Crystal	Space group	Case	Functional	Remark	Calculated bandgap energy [eV]
Ca3Sn2PbTe6	C2/m	-0.5% biaxial strain in the (001) plane	r2SCAN+SOC	doubtful: the gap is so narrow that the bands may be crossed or inverted	0.1